First-principles data

Compound & Symmetry & Theory & Formation enthalpy [eV atom⁻¹] \\
\hline
Pb2SnSe3 & Immm & r²SCAN & -0.6 \\